Crystal, Space group, System, Functional, Remark, Result
Pt5Ni7, Cm, -, GGA-PBEsol, -, net magnetic moment μ 0.5 μB/atom
Ru2Ge, P63/mmc, -, rMS-RPBEl, doubtful: it includes the strain energy of another functional's geometry, heat of formation 0.1 eV/atom
Ca2FeTaO6, P4/mmm, -, r²SCAN, "doubtful: the k-mesh, or the interpolation on it, may be too coarse", net magnetic moment μ 0.5 μB/atom
orthorhombic Pb2FeTaO6, Pmm2, under uniaxial strain of -1% in the [001] direction, HSE, not the ground state, net magnetic moment μ 0.5 μB/atom
orthorhombic HNiTe2, Pmn21, -, HSE, -, calculated E_gap 0.0 eV
orthorhombic C6H2Br2N2O, P212121, at 2 gigapascals, PET-OMat-S+D3(BJ) (machine-learned potential), without LO-TO splitting, highest phonon wavenumber at q = 0 (without LO–TO splitting) 3179 cm⁻¹
tetragonal ZnB2O4, I4/m, -, RPA@r²SCAN, -, heat of formation -2.2 eV/atom
orthorhombic Ca2LaPt2PdGa3, Amm2, -, HSE12, -, V/N 21 Å3/atom
hexagonal LaCuO2, P63/mmc, -, AM05, -, heat of formation -2.2 eV/atom
rhombohedral Rb4TlH5, R-3m, -, TPSS, doubtful: it includes the strain energy of another functional's geometry, heat of formation 0.0 eV/atom
TaNb3As2P2, C2, "+4.5% biaxial strain in the (001) plane, other dimensions held", r²SCAN, -, "near-Fermi-level density of states (DOS, window half-width ≈ 0.2 eV) 0.177 states/eV per atom; energy relative to the unstrained structure 83.71 meV atom⁻¹; half-trace of the in-plane stress tensor (compression negative) 16.16 GPa"
W3Mo3Ni2, P4mm, +4.5% shear strain between [001] and [110], HSE12+SOC, -, "near-Fermi-level density of states (DOS, window half-width ≈ 0.2 eV) 0.542 states/eV per atom"
trigonal Mg4Ta2O9, P3c1, -, GGA-PBEsol, -, hole conductivity effective mass (directional harmonic mean) 1.523 m0; energy per atom referenced to the P-3c1-ordered phase with 50% unlike pairs 22.03 meV atom⁻¹
orthorhombic ScOI, Pmmn, -, HSE, -, calculated E_gap 3.1 eV
hexagonal MoP2, P6/mmm, -, MS-PBEl, -, "near-Fermi-level density of states (DOS, window half-width ≈ 0.2 eV) 0.604 states/eV per atom"
Li3BiSe4, I-42m, -, GGA-PBEsol, -, photon energy at which the absorption coefficient reaches 10 μm⁻¹ 0.979 eV; power reflection coefficient at 589 nm 23.85 %; n(589 nm) 2.051; absorption index k at 589 nm 1.210; n(193 nm) 2.349; absorption index k at 193 nm 1.390
trigonal KCaSbCl6, P312, -, r²SCAN, -, electron effective mass 1.17 m0
trigonal Hf2SnSSe5, P3m1, "(0001) biaxial strain, ε = +2%", HSE06+D3, -, lattice constant a 3.816 angstrom; lattice parameter c 18.75 angstrom; ρ 6.340 g cm⁻³; avg. NN distance rNN 2.661 angstrom; min. Se–1NN distance 2.677 angstrom; longest Se–neighbour distance in the first coordination sphere 2.699 angstrom
BePbPSb, Cc, on the lattice of BeSnPSb, PET-MAD-S 1.6 (machine-learned potential), -, Hill shear modulus 32.08 GPa; Young's modulus (Voigt–Reuss–Hill average) 83.21 GPa; ν_VRH 0.297; longitudinal wave speed cL in a polycrystal 4.134 km s⁻¹; aggregate shear-wave velocity VS 2.221 km s⁻¹; θD from elastic constants 257.6 K
monoclinic CoPd2IrGe8, C2, -, r²SCAN, -, ρ 8.902 g cm⁻³; avg. NN distance rNN 2.516 angstrom; lattice constant a 5.881 angstrom; cell length b 11.39 angstrom; lattice parameter c 5.819 angstrom; interaxial angle β in the conventional cell 90.10 degrees
orthorhombic NiAg, Pmma, nonmagnetic calculation, optB88-vdW, -, calculated E_gap 0.0 eV
triclinic C20H10N4O2, P-1, at 3 gigapascals, r²SCAN+D3(BJ), -, lattice constant a 3.468 angstrom; cell length b 6.356 angstrom; lattice parameter c 14.37 angstrom; ρ 1.794 g cm⁻³; avg. NN distance rNN 1.168 angstrom; min. H–1NN distance 1.031 angstrom
Mn3AgAl4, Pmmm, -, MS-B86bl, -, "near-Fermi-level density of states (DOS, window half-width ≈ 0.2 eV) 0.603 states/eV per atom; spin polarization near EF -48.81 %; largest single-site spin moment (m_max) 2.803 Bohr magnetons"
rhombohedral Hg3MgSTe3, R3m, -, MACE-MPA-0 (machine-learned potential), -, V/N 34 Å3/atom